First-principles data

With r2SCAN+rVV10, we obtain for BeHgMnSe3 [Imm2] (remark: not the ground state) a net magnetic moment μ of 0.83 μB per atom.